Calculated properties

| Compound | Symmetry | Case | Functional | Remark | Result | measured |
|---|---|---|---|---|---|---|
| triclinic K3LuBrCl5 | P1, No. 1 | - | r2SCAN+D3(BJ)-ATM+SOC | - | volume per atom 31.7 Å^3/atom | - |
| cubic MgTaRh2 | Fm-3m, No. 225 | - | SG4 | without LO-TO splitting | highest Γ-point phonon frequency 320 1/cm | - |
| KNa2Au3P2 | R-3m | +4.5% shear strain between [1-100] and [0001] | DSH | - | computed energy gap 1.20 eV | - |
| tetragonal Ba2Al2O5 | I-42m, No. 121 | - | HLE16 | - | mean clamped-ion dielectric constant 3.213; polarization-averaged long-wavelength refractive index 1.793; optical birefringence (extraordinary minus ordinary) 0.002 | - |
| tetragonal Zn2YSnN | P4/mmm, No. 123 | - | DFT (PBEsol) | - | c-axis resistivity–mean free path product 46.65 10⁻¹⁶ Ω m² | - |
| monoclinic AlScO3 | P21/m, No. 11 | - | r2SCAN+rVV10 | - | electron effective mass m* 2.77 m_0 | - |
| tetragonal SrAgBi | I41md, No. 109 | - | DFT (PBEsol) | - | wavenumber of the lowest-lying optical phonon at the Brillouin zone centre (negative if imaginary) 25.73 1/cm | - |
| cubic MgLaScCd | F-43m, No. 216 | under uniaxial strain of -1% in the [100] direction | DFT (PBEsol) | - | electronic density of states near the Fermi level (within about 0.2 eV) 1.214 states/eV per atom; Fermi velocity averaged over the Fermi surface 2.446 10⁵ m/s; energy difference ΔE with respect to the unstrained lattice 0.426 meV/atom; axial stress under uniaxial loading (tensile positive) -0.542 GPa | - |
| hexagonal TiNi2Al | P63/mmc, No. 194 | - | OFR2 | - | formation energy per atom -0.57 eV per atom | - |
| Ag5Li | Pmmm | - | MACE-MPA-0 (machine-learned potential) | without LO-TO splitting | highest Γ-point phonon frequency 285 1/cm | - |
| monoclinic InGa3Al2Sb6 | Cm, No. 8 | - | HSE06 hybrid DFT | without LO-TO splitting | highest Γ-point phonon frequency 321 1/cm | - |
| trigonal Sc2BAlN4 | P3m1, No. 156 | - | r2SCANh | - | computed energy gap 3.58 eV | - |
| SrCaO2 | R-3m | -4.5% biaxial strain in the (11-20) plane, other dimensions held | PET-OMat-S (machine-learned potential) | - | energy difference ΔE with respect to the unstrained lattice 51.01 meV/atom; average in-plane normal stress (+ tensile, − compressive) -12.62 GPa | - |
| tetragonal SrRuGa3 | I4mm, No. 107 | - | OFR2 | - | volume per atom 20.0 Å^3/atom | - |
| cubic TiRhCuAl | F-43m, No. 216 | - | BLYP | - | electronic density of states near the Fermi level (within about 0.2 eV) 0.841 states/eV per atom; Fermi velocity averaged over the Fermi surface 2.804 10⁵ m/s | - |
| monoclinic In2GaAs2P | Cm, No. 8 | - | PET-OMAD-S (machine-learned potential) | - | formation energy per atom -0.24 eV per atom | - |
| rhombohedral ordered Mg0.5Cd0.25Zn0.25S | R3m, No. 160 | - | sX-LDA | - | computed energy gap 1.73 eV | - |
| cubic NbPtCu4 | F-43m, No. 216 | - | PET-OMat-S (machine-learned potential) | - | wavenumber of the lowest-lying optical phonon at the Brillouin zone centre (negative if imaginary) 87.69 1/cm | - |
| ZrTiGe2Si2 | C2/m | - | DFT (PBEsol) | - | formation energy per atom -0.40 eV per atom | - |
| hexagonal Ru2Pt | P-62m, No. 189 | - | MACE-MPA-0 (machine-learned potential) | - | volume per atom 14.2 Å^3/atom | - |
| TiIrCdAl | F-43m | - | DFT (PBEsol) | - | volume per atom 15.5 Å^3/atom | - |
| tetragonal Ru2CuAl | P4mm, No. 99 | - | MS-B86bl | - | volume per atom 13.0 Å^3/atom | - |
| cubic ordered Si0.5Ge0.125Sn0.375 | P-43m, No. 215 | - | HSE06 hybrid DFT | - | bulk modulus K 69 GPa | - |
| rock-salt InN | Fm-3m, No. 225 | -2.4% (110) biaxial strain, out-of-plane dimension fixed | r2SCAN meta-GGA | - | computed min. direct gap 1.606 eV | unstrained InN (wurtzite, P63mc): band gap = 0.7 eV (298 K, approximate) |